Computed values

Task: estimate the r²SCAN+rVV10 result for Pd substituting for Ru (site 2 of 2) in Ru2Si [Pnma] (1 in 16).
Answer: density of states within about 0.4 eV of the Fermi level 0.707 states/eV per atom

Task: estimate the BLYP result for hexagonal MoP [P-6m2].
Answer: density of states within about 0.4 eV of the Fermi level 0.405 states/eV per atom

Task: estimate the optPBE-vdW result for monoclinic EuKS4Si [P21/m].
Answer: density of states within about 0.4 eV of the Fermi level 1.124 states/eV per atom, spin polarisation near the Fermi level 87.53 % and largest spin moment on one atom 6.310 μB

Task: estimate the GGA-PBEsol result for W incorporated on the Zr sublattice (W_{Zr}) (12-fold site) in monoclinic Cu4Si4Zr3 [C2/m] (1 out of 9).
Answer: density of states within about 0.4 eV of the Fermi level 0.429 states/eV per atom

Task: estimate the HSE12 result for neutral Ge on the Ta site (Ge_{Ta}) in tetragonal GeTaY [I4/mmm] (30 atoms/cell).
Answer: density of states within about 0.4 eV of the Fermi level 0.544 states/eV per atom

Q: What does GGA-PBEsol give for the neutral C vacancy (V_{C}) (site 1 of 3) in monoclinic CGe2Si [Pm] (24 atoms/cell)?
A: The density of states within about 0.4 eV of the Fermi level is 0.176 states/eV per atom.

Q: What does HSE give for the neutral Y self-interstitial (Y_{i}) in monoclinic CaSc2Se4Y [P2/m] (32 atoms/cell)?
A: The density of states within about 0.4 eV of the Fermi level is 0.413 states/eV per atom.

Task: estimate the HSE result for tetragonal AlNiTa4 [P4/mcc].
Answer: density of states within about 0.4 eV of the Fermi level 0.497 states/eV per atom

Task: estimate the HSE result for neutral Al on the Pd site (Al_{Pd}) in tetragonal Al4Ir3La2Pd [P-4m2] (40 atoms/cell).
Answer: density of states within about 0.4 eV of the Fermi level 0.508 states/eV per atom

Q: What does GGA-PBEsol give for orthorhombic Au3Pd13 [Amm2]?
A: The density of states within about 0.4 eV of the Fermi level is 1.529 states/eV per atom.

Task: estimate the r²SCAN+rVV10 result for Mg2Ni3Si Laves phase.
Answer: density of states within about 0.4 eV of the Fermi level 0.413 states/eV per atom

Q: What does OFR2 give for triclinic Co4S3Sb4Te [P1] (remark: doubtful: the average over energy may be far from the value at the Fermi level itself, and can even change the other way)?
A: The density of states within about 0.4 eV of the Fermi level is 0.270 states/eV per atom.

Task: estimate the GGA-PBEsol result for AlC3Ta4 MAX phase.
Answer: density of states within about 0.4 eV of the Fermi level 0.296 states/eV per atom

Q: What does SOGGA11 give for tetragonal Cu2La4O [I4/mmm]?
A: The density of states within about 0.4 eV of the Fermi level is 0.836 states/eV per atom.

Task: estimate the r²SCAN result for the neutral Si vacancy (V_{Si}) (3-fold site) in trigonal AlSi2Y [P-3m1] (32 atoms/cell) (remark: doubtful).
Answer: density of states within about 0.4 eV of the Fermi level 0.228 states/eV per atom

Task: estimate the GGA-PBEsol result for neutral Au on the Ni site (Au_{Ni}) in tetragonal Au4Cu2Ni [I4/mmm] (28 atoms/cell).
Answer: density of states within about 0.4 eV of the Fermi level 0.411 states/eV per atom

Task: estimate the MS-PBEl result for trigonal Ir2Mg3Y3Zn [P31m].
Answer: density of states within about 0.4 eV of the Fermi level 0.638 states/eV per atom

Q: What does r²SCAN give for P substituting for C (next to 2 Ta and 4 Ti) in Ti2TaNbC4 [Pmmm] (1 in 16)?
A: The density of states within about 0.4 eV of the Fermi level is 0.298 states/eV per atom.

Q: What does GGA-PBEsol give for a neutral Ni-on-Ga antisite (site 1 of 4) in Ce2NiGa10 [I4/mmm] (26-atom cell)?
A: The density of states within about 0.4 eV of the Fermi level is 1.566 states/eV per atom and the largest spin moment on one atom is 0.597 μB.

Q: What does r²SCAN+rVV10 give for a two-dimensional (2D) nanosheet of PdPtSeTe3?
A: The density of states within about 0.4 eV of the Fermi level is 0.462 states/eV per atom.

Q: What does r²SCAN+SOC give for As incorporated on the Si sublattice (As_{Si}) (4-fold site) in orthorhombic AlCa2Rh4Si3 [C222] (1 out of 9)?
A: The density of states within about 0.4 eV of the Fermi level is 0.409 states/eV per atom.

Q: What does DFT-LDA give for tetragonal AlFe4Si3 [P4/mmm]?
A: The density of states within about 0.4 eV of the Fermi level is 0.533 states/eV per atom.

Task: estimate the PBEsol+D3(BJ) result for trigonal Au2Ca3Sb4Zn2 [P-3m1].
Answer: density of states within about 0.4 eV of the Fermi level 0.130 states/eV per atom

Task: estimate the HSEsol result for S incorporated on the P sublattice (S_{P}) (next to 1 Al and 3 Ga) in trigonal AlGa7N6P2 [P3m1] (1 out of 8).
Answer: density of states within about 0.4 eV of the Fermi level 0.053 states/eV per atom

Task: estimate the r²SCAN-L result for vanadium incorporated on the Ti sublattice in rhombohedral Al5CuTi [R3m] (1 out of 4).
Answer: density of states within about 0.4 eV of the Fermi level 0.580 states/eV per atom

Task: estimate the HSE12 result for B incorporated on the C sublattice (B_{C}) (next to 1 Mo and 1 W) in monoclinic C3La2MoW [Cm] (x_B = 16.7%).
Answer: density of states within about 0.4 eV of the Fermi level 0.340 states/eV per atom

Task: estimate the GGA-PBEsol result for the neutral Ir vacancy (V_{Ir}) (4-fold site) in tetragonal CaIr2Sn2 [P4/nmm] (30 atoms/cell).
Answer: density of states within about 0.4 eV of the Fermi level 0.511 states/eV per atom

Q: What does optPBE-vdW give for Rh incorporated on the Co sublattice (Rh_{Co}) in Heusler Co2MnSn (1 out of 16)?
A: The density of states within about 0.4 eV of the Fermi level is 0.418 states/eV per atom, the net spin moment of the cell is 40.1 μB and the largest spin moment on one atom is 3.166 μB.

Q: What does DFT-LDA give for tetragonal Al6CuRu7 [P4/mmm]?
A: The density of states within about 0.4 eV of the Fermi level is 0.894 states/eV per atom.

Task: estimate the rev-vdW-DF2 result for Sb incorporated on the Si sublattice (Sb_{Si}) (next to 1 Mo, 5 Si and 4 W) in tetragonal Mo2Si10TaW2 [I4/mmm] (x_Sb = 10%).
Answer: density of states within about 0.4 eV of the Fermi level 0.270 states/eV per atom

Task: estimate the TASK result for hexagonal Al3NiTa2 [P63/mmc].
Answer: density of states within about 0.4 eV of the Fermi level 0.389 states/eV per atom

Task: estimate the GGA-PBEsol result for S substituting for N in Ga2NAs [R3m] (1 in 7).
Answer: density of states within about 0.4 eV of the Fermi level 0.139 states/eV per atom